DFT results

compound & space group & case & functional & result \\
\hline
Al5 Pt1 Ti4 & P4/m & uniaxial strain ∥ [001]: -1.2% & r2SCAN-L & cell volume per atom 16 Å^3/atom \\
Cr2 Mo2 Nb1 Ta1 & Imm2 & - & r2SCAN & density 10.24 g cm⁻³; ⟨dNN⟩ 2.654 Å; lattice parameter a 5.013 Å; b 5.180 Å; c lattice constant 7.113 Å; avg. NN distance at the Mo site (6 neighbors) 2.551 Å \\
Al3 Cu3 Mo1 Nb1 & Pmm2 & uniaxial strain ∥ [001]: -2.4% & r2SCAN & longest Al–neighbour distance in the first coordination sphere 2.909 Å; mean ε_trans 0.878 % \\
C3H20N4Se10 & Fmm2 & - & r2SCAN+rVV10 & cell volume per atom 15 Å^3/atom \\
Ca1 N4 Sr1 & C2 & - & PET-MAD-S 1.6 (machine-learned potential) & E_form -0.7 eV/atom \\
Al8 Cu3 Ti1 & C222 & at 3 GPa & r2SCAN & N(E) within ~0.4 eV of EF 0.364 states/eV per atom \\
Cr1 Cu1 Pt2 & P4/mmm & - & SevenNet-l3i5 (machine-learned potential) & cell volume per atom 14 Å^3/atom \\
Pu1 Zn2 & P6/mmm & - & PBEsol & lowest optical-branch frequency at the BZ center (negative for an imaginary mode) 112.5 cm-1 \\